First-principles data

Task: estimate the DFT-r2SCAN result for SmCo12B6 (R-3m, No. 166).
Answer: resistivity times mean free path along worst axis 17.6 ×10⁻¹⁶ Ω m² and spin polarisation of current 54 %